1. AsIn₃Sb₂ (space group P3m1, No. 156), biaxial ε∥ = +0.5%, (0001) plane: DFT-PBEsol electronic DOS in a window of about ±0.2 eV centered on the Fermi energy 0.043 states/eV per atom, strain energy per atom 0.468 meV/atom, mean in-plane normal stress in the tension-positive convention 0.461 GPa
2. PtSe₂Te₂W (space group P2/m, No. 10): r2SCAN+rVV10 (remark: doubtful: the average over energy may be far from the value at the Fermi level itself, and can even change the other way) electronic DOS in a window of about ±0.2 eV centered on the Fermi energy 0.560 states/eV per atom
3. CsCl-type GaNi: PBE+SOC electronic DOS in a window of about ±0.2 eV centered on the Fermi energy 0.457 states/eV per atom
4. AlZn (space group Pmma): DFT-PBEsol electronic DOS in a window of about ±0.2 eV centered on the Fermi energy 0.383 states/eV per atom
5. Cu₂Pd₅ (space group C2/m, No. 12), sheared by +5.4% between the [100] and [010] axes: DFT-PBE electronic DOS in a window of about ±0.2 eV centered on the Fermi energy 1.242 states/eV per atom, strain energy per atom 10.23 meV/atom, shear stress σs 4.202 GPa
6. ZrTiVN3 (space group P3m1): DFT-r2SCAN electronic DOS in a window of about ±0.2 eV centered on the Fermi energy 0.499 states/eV per atom
7. Se₃SnTeZr, nanosheet, biaxially strained in plane by -1.5%: PBE+SOC electronic DOS in a window of about ±0.2 eV centered on the Fermi energy 0.178 states/eV per atom
8. BaNb₂O₆Sr (space group P4/mmm, No. 123): DFT (LDA) electronic DOS in a window of about ±0.2 eV centered on the Fermi energy 0.254 states/eV per atom
9. BiSe₃ (space group R3m, No. 160): SCAN electronic DOS in a window of about ±0.2 eV centered on the Fermi energy 0.634 states/eV per atom, average vF 6.682 10⁵ m/s
10. Co₂GeNi₂Si₃ (space group Pm, No. 6), biaxial ε∥ = -3%, (100) plane: DFT-PBE electronic DOS in a window of about ±0.2 eV centered on the Fermi energy 0.361 states/eV per atom
11. AgIn (space group P3̄m1, No. 164), (0001) in-plane biaxial strain of +3%, no out-of-plane cell relaxation: AM05 (remark: doubtful: the k-mesh, or the interpolation on it, may be too coarse) electronic DOS in a window of about ±0.2 eV centered on the Fermi energy 0.405 states/eV per atom, average vF 8.819 10⁵ m/s
12. Ga₂La (space group P6/mmm, No. 191), keeping the SrGa₂ lattice: TPSS electronic DOS in a window of about ±0.2 eV centered on the Fermi energy 0.566 states/eV per atom, average vF 4.929 10⁵ m/s
13. Nb3Mo2CN4 (space group Amm2): RPBE electronic DOS in a window of about ±0.2 eV centered on the Fermi energy 0.218 states/eV per atom
14. N₅NbTi₄ (space group R3̄m, No. 166), keeping the Hf₄NbN₅ lattice: DFT-r2SCAN electronic DOS in a window of about ±0.2 eV centered on the Fermi energy 0.503 states/eV per atom
15. MoSn2Se6 (space group C2/m), on the lattice of MoSn2S6: r2SCAN+rVV10 electronic DOS in a window of about ±0.2 eV centered on the Fermi energy 0.317 states/eV per atom, spin polarization P close to the Fermi level 22.13 %, maximum local spin moment 1.173 μB
16. CrCuSeTe (space group P3m1, No. 156), uniaxial [0001] strain of +1.6%: DFT (LDA) electronic DOS in a window of about ±0.2 eV centered on the Fermi energy 0.263 states/eV per atom, average vF 3.246 10⁵ m/s, spin polarization P close to the Fermi level 69.23 %, maximum local spin moment 3.211 μB